Calculated properties

chalcopyrite MgSiN2 (I-42d) by GGA-PBE (remark: doubtful: it includes the strain energy of another functional's geometry) => energy relative to the Pna21 phase 29.57 meV per atom
ZnGeN$_{2}$ (P3m1) by GGA-PBEsol => energy relative to the Pna21 phase 199.6 meV per atom
fluorite SiO$_{2}$ by DFT-LDA => energy relative to the Pna21 phase 1091 meV per atom
zinc chloride (ZnCl$_{2}$) (I$\bar{4}$2d) by r2SCAN+D3(BJ) (remark: doubtful: it includes the strain energy of another functional's geometry) => energy relative to the Pna21 phase -1.75 meV per atom